Compound  Space group  System  Theory  Remark  Result  experimental value
CoIr  R-3m  -  DFT-PBEsol  not the ground state  crystallographic density Dx 16.80 g/cm3; mean NN distance 2.566 Å; cell parameter a 2.633 Å; mean distance d_avg of the 12 nearest atoms from the Ir site 2.599 Å  -
Cu3Rh  R-3m  -  DFT-PBE  -  crystallographic density Dx 9.614 g/cm3; mean NN distance 2.574 Å; cell parameter a 2.630 Å; unit cell dimension c 25.39 Å; mean distance d_avg of the 12 nearest atoms from the Cu site 2.609 Å  -
Ta₂W₃CN₄  I4/mmm  -  DFT-PBEsol  -  crystallographic density Dx 15.47 g/cm3; mean NN distance 2.135 Å; cell parameter a 2.927 Å; unit cell dimension c 24.59 Å; mean distance d_avg of the 6 nearest atoms from the W site 2.250 Å  -
HfNiGe  F4̄3m  +1% (001) biaxial strain  DFT-PBEsol  -  crystallographic density Dx 10.50 g/cm3; mean NN distance 2.515 Å; shortest bond length from Hf to its first coordination sphere 2.515 Å; d_max from Hf to its first coordination shell 2.515 Å; strain perpendicular to the (001) plane -0.714 %  -
cubic BaSnO₃  -  -  DFT-PBEsol  -  crystallographic density Dx 7.201 g/cm3; mean NN distance 2.232 Å; cell parameter a 4.123 Å; smallest separation between any tin atom and another atom 2.062 Å  density 7.24 g/cm³, a = 4.117 Å (cubic)
MgZnSn2H6  Amm2  -  rev-vdW-DF2  -  crystallographic density Dx 3.064 g/cm3; mean NN distance 1.673 Å; cell parameter a 6.504 Å; cell parameter along the b axis 3.022 Å; unit cell dimension c 18.37 Å; mean distance d_avg of the 4 nearest atoms from the Zn site 2.292 Å  -
AgIn₂N  P4/mmm  -  DFT-PBEsol  -  crystallographic density Dx 6.132 g/cm3; mean NN distance 2.240 Å; cell parameter a 4.759 Å; unit cell dimension c 4.202 Å; mean distance d_avg of the 2 nearest atoms from the In site 2.380 Å  -
AgGaSTe  Fmmm  at 1 gigapascals  DFT-r2SCAN  -  crystallographic density Dx 6.273 g/cm3; mean NN distance 2.724 Å; mean distance d_avg of the 4 nearest atoms from the Ag site 2.683 Å  -